DFT results

1. trigonal BaZnO<sub>2</sub> (#152), start: r²SCAN: GW (G0W0 from r²SCAN) calculated band gap 4.43 eV
2. trigonal LuSnSbO<sub>6</sub> (#149): an optimally tuned hybrid with spin-orbit coupling calculated band gap 5.62 eV
3. monoclinic Hf<sub>5</sub>ZrN<sub>5</sub> (#12): DFT-r2SCAN volume 12.7 Å³ per atom
4. Sr3Au4Ga4 (Immm), (114) surface: DFT-r2SCAN work function 3.43 eV
5. gamma-InSe: DD-r²SCANH with spin-orbit coupling calculated band gap 1.43 eV [measured: band gap = 1.32 eV (rhombohedral, indirect)]
6. Ba2ZnP2 (Ibam): DFT-r2SCAN bulk modulus 44 GPa
7. orthorhombic LiCuHfSe<sub>3</sub> (#62): DFT-r2SCAN volume 20.6 Å³ per atom
8. tetragonal Hg<sub>2</sub>GeTe<sub>4</sub> (#82): r²SCAN+rVV10 bulk modulus 33 GPa
9. PdPtGe2 (P21/m): DFT-r2SCAN bulk modulus 145 GPa
10. Zn2AsI (I-42d): DFT-HSE06 net moment 0.00 μB per atom
11. (311) cubic ordered Hf<sub>0.5</sub>Ti<sub>0.5</sub>W<sub>2</sub> surface (#216): DFT-r2SCAN (remark: on the second side of (311), O next to Hf, H to Hf, Ti and W) energy of H2O's fragments side by side in r2SCAN -2.67 eV
12. eta6-Cu<sub>5</sub>Sn<sub>4</sub> (#5): DFT-r2SCAN density 8.37 g/cm³, energy above competing phases 27 meV/atom, cohesive energy 3.59 eV/atom, states at Fermi level 0.32 per eV per atom
13. rhombohedral MnCo<sub>2</sub>Al<sub>4</sub> (#166), elements: metals: DFT-r2SCAN energy of the cheapest swap of two unlike atoms 1.25 eV
14. rhombohedral ordered Sr<sub>0.8</sub>Ca<sub>0.2</sub>O (#166): DFT-r2SCAN density 4.75 g/cm³, energy above competing phases 18 meV/atom, cohesive energy 5.34 eV/atom
15. rhombohedral GdBN<sub>2</sub> (#167): r²SCAN+rVV10 (remark: the magnetic order is undecided) largest atomic moment 6.90 μB, magnetisation 0.60 T, lead of parallel spins over the best other order -4 meV per magnetic atom
16. (211) cubic Zr<sub>2</sub>IrZn surface (#225): DFT-r2SCAN work function 3.85 eV